DFT-LDA predicts that substitutional Li on the Zn site (Li_Zn) in AlGaZnO4 (Imma, no. 74) (1 in every 4 substituted) has a total magnetic moment per cell of 0.976 μ_B and a max. atomic spin moment m_s of 0.106 μ_B. HSE gives a neutral Ga antisite on the Te site (Ga_Te) in a sheet of GaTe (gallium(II) telluride) (36-atom supercell) (remark: doubtful) a total magnetic moment per cell of 1 μ_B. PBE+D3(BJ) predicts that Au substituting for Hg in HgZn3S3Se (P3m1) (1 in 4) (remark: doubtful: the moment doesn't fit the electron count, so bands are partly filled on this k-mesh) has a total magnetic moment per cell of 0.556 μ_B and a max. atomic spin moment m_s of 0.153 μ_B. r²SCAN predicts that substitutional N on the O site (N_O) in HfO2 (hafnia) (P42/nmc, no. 137) (1 in every 16 substituted) has a total magnetic moment per cell of 0.999 μ_B. AM05 gives a neutral vacancy on the Na sublattice (v_Na) in Na3H6VO7 (R3, no. 146) (34-atom supercell) a total magnetic moment per cell of 1 μ_B and a max. atomic spin moment m_s of 0.255 μ_B. GGA-PBE predicts that substitutional C on the N site (C_N) (site 3 of 8) in GeSi2N4 (Pm, no. 6) (1 in every 16 substituted) has a total magnetic moment per cell of 1 μ_B and a max. atomic spin moment m_s of 0.872 μ_B. DFT-LDA predicts that Au substituting for Be in BeTeO4 (I-4) (1 in 5) has a total magnetic moment per cell of 1 μ_B and a max. atomic spin moment m_s of 0.448 μ_B. DFT-LDA gives N substituting for O in stishovite (SiO2) (P42/mnm) (25% N) (remark: doubtful: the moment doesn't fit the electron count, so bands are partly filled on this k-mesh) a total magnetic moment per cell of 0.852 μ_B and a max. atomic spin moment m_s of 0.467 μ_B.